r2SCAN gives Be<sub>2</sub>Mg<sub>3</sub>Se<sub>2</sub>Te<sub>3</sub> in R3m a hole effective mass (harmonic mean over directions) of 0.497 m₀.

r2SCAN predicts that ZnBH<sub>5</sub> in C2/c (remark: doubtful) has a hole effective mass (harmonic mean over directions) of 1.059 m₀.

LAK predicts that ZrSiS4 in I41/a has a hole effective mass (harmonic mean over directions) of 0.611 m₀.

LDA gives C<sub>4</sub>H<sub>10</sub>F<sub>4</sub>PbS<sub>2</sub> in P2<sub>1</sub>/c (remark: doubtful) a hole effective mass (harmonic mean over directions) of 5.271 m₀.

r2SCAN predicts that the lithium chromium bromide Li<sub>2</sub>CrBr<sub>4</sub> in C2/m (biaxially strained by -0.8% in the (010) plane) has a hole effective mass (harmonic mean over directions) of 3.037 m₀, a largest on-site spin moment of 3.782 μ_B, an energy relative to the unstrained structure of 0.413 meV per atom and a mean in-plane stress (negative in compression) of -0.333 GPa.

HSE06+D3(BJ) predicts that C26H12S8 in P-1 (remark: doubtful) has a hole effective mass (harmonic mean over directions) of 1.138 m₀.

r²SCAN+D3(BJ)+SOC predicts that C<sub>12</sub>H<sub>4</sub>F<sub>4</sub>Cl<sub>2</sub>Se<sub>2</sub> in P-1 (uniaxial strain ε = -1.5% along [010]) has a hole effective mass (harmonic mean over directions) of 1.055 m₀.

LDA predicts that the lead cadmium bromide Pb<sub>2</sub>CdBr<sub>6</sub> in P-31m has a hole effective mass (harmonic mean over directions) of 0.645 m₀.